Computed values

PbSiPAs in R3m, #160, under 4 GPa pressure; rev-vdW-DF2; volume change -6.194 %
ScYAl2O6 in R32, at 4.5 GPa; DFT-PBEsol; volume change -2.084 %
lanthanum ferrite in R-3c, #167, under 8 GPa pressure; DFT-PBEsol; volume change -4.056 %
Rh3Cu3Al2 in R-3m, #166, under 2 GPa pressure; DFT-PBE; volume change -1.379 %
BaCaZr2O6 in P4/mmm, #123, under 8 GPa pressure; DFT-PBE; volume change -4.641 %
SnPb5C4Ge2 in P3m1, #156, under 2 GPa pressure; DFT-PBEsol; volume change -2.861 %
SnSi5C6 in P3m1, #156, under 6 GPa pressure; DFT-PBEsol; volume change -2.772 %
BaTaTe3 in P6_3/mmc, #194, under 3 GPa pressure; DFT-PBEsol; volume change -5.609 %
WTiS3Se in P3m1, at 6 GPa; rev-vdW-DF2; volume change -9.120 %
MgCdNF in P3m1, #156, under 1.5 GPa pressure; DFT-PBEsol; volume change -1.811 %
InBP2 in R3m, #160, under 3 GPa pressure; DFT-PBEsol; volume change -3.507 %
ruthenium, under 6 GPa pressure; DFT-PBEsol; volume change -1.637 %
SrPbTi2O6 in P4mm, #99, under 2.5 GPa pressure; DFT-PBE; volume change -3.808 %
Sr2HfSnO6 in P4/mmm, at 10 GPa; DFT-PBEsol; volume change -5.173 %
SrCuHfO4 in I4mm, at 5 GPa; DFT-PBEsol; volume change -3.058 %
lanthanum yttrium oxide in P3m1, #156, under 7.5 GPa pressure; DFT-PBEsol; volume change -5.122 %
In2GaNAs2 in P3m1, #156, under 6 GPa pressure; DFT-PBE; volume change -8.607 %
ScAl3O6 in P-3m1, #164, under 8 GPa pressure; DFT-PBE; volume change -3.613 %
Co2PCl in R3m, #160, under 1 GPa pressure; rev-vdW-DF2; volume change -2.404 %
NbMoN2 in P-3m1, #164, under 10 GPa pressure; DFT (LDA); volume change -2.557 %
magnesium tin nitride in R3m, #160, under 2.5 GPa pressure; DFT-PBE; volume change -2.082 %
BiSb3Se3Te3 in R3m, #160, under 3 GPa pressure; r²SCAN+D3(BJ); volume change -6.852 %
CdZnAsCl in R3m, #160, under 0.5 GPa pressure; DFT-PBEsol; volume change -1.647 %
MoRe in P3m1, #156, under 8 GPa pressure; DFT-PBE; volume change -2.659 %